formula, space group, system, method, remark, result, expt.
Ba₄Zr₃TiO₁₂, I4mm, -, r²SCANh, -, calculated bandgap 3.97 eV, -
AgTe, Pbca, -, r²SCAN+rVV10, -, bulk modulus 51 GPa, -
CsBi, P2₁2₁2₁, -, r²SCAN+rVV10, -, ΔH_f -0.54 eV per atom, -
Si(SeO₃)₂, P4₂/m, (1 1 0) facet, r²SCAN+rVV10, perhaps lowered by a distortion, surface energy per unit area 0.10 J/m^2, -
Sc₄B₄CO, R3m, -, PBEsol, -, bulk modulus 186 GPa, -
In₂SiCl₆, Fm3̄m, -, PBEsol, -, index of refraction from the PBEsol high-frequency dielectric constant 2.11; lowest momentum-conserving phonon energy for the band-edge transition 3.0 meV, -
Zr₃ON₃, I4̄3m, -, r2SCAN, -, ΔH_f -2.17 eV per atom, -
CaPr₂YZn₂, P2₁/m, (1 0 1) facet, r2SCAN, -, surface energy per unit area 0.90 J/m^2, -
NdAl₂C₂, P3̄m1, -, r2SCAN, -, shear elastic modulus 122 GPa; Young's modulus of elasticity 288 GPa, -
Ni₄Be₄P, R3m, -, r2SCAN, -, cell volume per atom 9.6 Å³ per atom, -
ZnAlNOF6, Ima2, -, BSE on r²SCAN, -, nitrogen K-edge XANES linear dichroic signal 22.25 Mb; BSE core-exciton binding energy of the first N K-edge peak 8.3 eV, -
BiTe₂, P3̄m1, -, r2SCAN, -, spin polarization of the current (negative for minority spin) 0.00 %; minimum plasma frequency over all directions 6.97 eV; plasma frequency maximized over polarization directions 8.18 eV; resistivity–MFP product 9.9 10⁻¹⁶ Ω m²; ρλ along the best axis 8.4 10⁻¹⁶ Ω m²; ρλ along the worst axis 10.8 10⁻¹⁶ Ω m², -
Cu₃Cd, P6₃/mmc, -, r2SCAN, -, bulk modulus 124 GPa, -
Zn₂InPS₂, Cmc2₁, temperature: 300, HSE06, -, "highest principal lattice thermal conductivity at 300 K from the Peierls–Boltzmann equation with the HSE06 hybrid functional 23.59 W/m·K; HSE06-BTE average κ_lat at 300 K with no isotope scattering 23.63 W/m·K; Γ_4ph/Γ_total of heat-carrying modes (300 K, BTE, HSE06) 18.0 %; phonon mean-free-path at a normalised accumulated thermal conductivity of 0.5 at 300 K (Peierls–Boltzmann equation, HSE06) 406.5 nm; 300 K lattice thermal conductivity (LTC) along a from the Peierls–Boltzmann equation using HSE06 23.47 W/m·K; κ_lat along the b axis at 300 K from the phonon Boltzmann equation in HSE06 22.24 W/m·K", -
Cu₆Be₆Zn, I4/mmm, -, r2SCAN, -, ΔH_f -0.10 eV per atom, -
BaZnClF₃, Cmc2₁, -, r2SCAN, -, cell volume per atom 17.1 Å³ per atom, -
Ga2SbAs, I-42d, -, r²SCAN+rVV10, -, bulk modulus 64 GPa, -
Nb₇HTe₂, Imm2, spin-orbit: if heavy, "Eliashberg theory (on r²SCAN's linear response, with PBEsol's spin-orbit correction)", -, "r2SCAN superconducting coherence length in the clean limit, including any spin-orbit correction 100 nm; product λ⟨ω²⟩ of EPC constant and mean square phonon frequency in r2SCAN, with any SOC correction 358 meV²; thermodynamic critical field μ₀H_c(T = 0 K) 33 mT", -
YZr₂N₃, P4/nmm, spin-orbit: if heavy, isotropic Eliashberg theory in r²SCAN, -, isotropic Eliashberg T_c 11.8 K, -
HfZrMoTe₂, I4mm, -, r²SCAN+D4, -, cell volume per atom 23.8 Å³ per atom, -
Ca3Ti2O7, Pnma, -, r2SCAN, -, ΔH_f -3.41 eV per atom, Ca3Ti2O7 (Cmc21): formation enthalpy = -4004 kJ/mol (298 K)
ZnNiO₂, R3̄m, -, r²SCAN+U, -, cell volume per atom 9.4 Å³ per atom, -
Pt₂Cu₅Be₅, P4/nmm, -, "r²SCAN, from the optical spectrum", -, free-carrier plasma frequency ω_p 7.49 eV, -
CsGaOCl₂, Pbcm, temperature: 300, HSE06, -, HSE06 lattice thermal conductivity κ_lat in the c direction at 300 K from the phonon Boltzmann equation 1.19 W/m·K, -